Calculated properties

## a-HfO<sub>2</sub> slab with 6.7 surface OH per nm², tetrakis(dimethylamido)hafnium adsorbed on a full inhibitor layer of (diethylamino)trimethylsilane (bound by SiMe3(NEt2) + H* → SiC3H9* + C4H11N; 2.5 per nm²), surface cell area 1.19 nm², p = 10 Pa
transition-state theory on optB88-vdW//r2SCAN+rVV10 results
remark: not checked against measurements; one patch of a glass that a learned potential made; with estimated vibrations
log10 θ<sub>eq</sub> of the intact molecule at 250 °C, neglecting reactions: -5.0